Calculated properties

[r²SCAN] AgAl2Ca8 (Immm, orthorhombic): number of electrons in occupied 4d states per Ag atom = 9.9, silver 4d band centre (filled states only, Fermi level at zero) = -4.57 eV, number of electrons in occupied 3p states per Al atom = 3.8, aluminum 3p band centre (filled states only, Fermi level at zero) = -1.11 eV
[r²SCAN] CoFe4V (P4/mmm, tetragonal): Fermi-level density of states = 0.50 per eV per atom
[r2SCAN+rVV10] PdSe2 (R-3m, rhombohedral): plasma energy ħω_p = 2.34 eV, root mean square (RMS) electron velocity on the Fermi surface = 3.49 ×10⁵ m/s, figure of merit ρ_0λ = 35.0 ×10⁻¹⁶ Ω m², plasma frequency along the direction where it is lowest = 2.32 eV, ħω_p (max) = 2.35 eV, figure of merit ρλ along the optimal transport axis = 34.2 ×10⁻¹⁶ Ω m²
[r2SCAN+rVV10 shifted to the HSE06 gap] C16H14O4 (P-1, triclinic): long-wavelength refractive index = 1.84, electronic contribution to the dielectric constant = 3.39, refractive index n (λ = 589 nm) = 1.96, double refraction at long wavelengths = 0.371, refractive-index anisotropy at 589 nm = 0.569, V-number = 5.3
[r²SCAN] GePdY (Imm2, orthorhombic): plasma energy ħω_p = 3.05 eV, root mean square (RMS) electron velocity on the Fermi surface = 4.34 ×10⁵ m/s, figure of merit ρ_0λ = 26.3 ×10⁻¹⁶ Ω m², plasma frequency along the direction where it is lowest = 2.10 eV, ħω_p (max) = 4.00 eV, figure of merit ρλ along the optimal transport axis = 14.2 ×10⁻¹⁶ Ω m²
[HSE] As2O3 (P21, monoclinic): calculated band gap E_g = 4.61 eV [expt.: As2O3 (monoclinic, P21/c): band gap 4.0 eV]
[r2SCAN+U] K2MnO12V4 (P21/c, monoclinic): first-neighbor distance r(V–O) = 1.62 Å, first-neighbor distance r(Mn–O) = 2.10 Å, first-neighbor distance r(K–O) = 2.76 Å
[r2SCAN+SOC] AlCoPdSc (F-43m, cubic): m_orb(Co) for M ∥ c = 0.046 Bohr magnetons, m_orb(Pd) for M ∥ c = 0.009 Bohr magnetons, cobalt orbital moment m_orb for S ∥ a = 0.049 Bohr magnetons, palladium orbital moment m_orb for S ∥ a = 0.001 Bohr magnetons
[r²SCAN] AuCa2Ga4Ir3 (P-4m2, tetragonal): Ca-3d N(E_F) per eV per Ca atom = 0.24, Ir-5d N(E_F) per eV per Ir atom = 0.41, Au-5d N(E_F) per eV per Au atom = 0.068, Ga-4s N(E_F) per eV per Ga atom = 0.069, Ga-4p N(E_F) per eV per Ga atom = 0.32
[r²SCAN] GeS5ScSr2 (Cmc21, orthorhombic): Fermi-level density of states = 0.061 per eV per atom
[r²SCAN] ordered Mn3Ge0.5Si0.5 (P4/mmm, tetragonal): number of electrons in occupied 3p states per Si atom = 3.3, silicon 3p band centre (filled states only, Fermi level at zero) = -4.13 eV
[r²SCAN] Nb6SbTe (Pm-3, cubic): mean atomic volume = 18.3 A^3/atom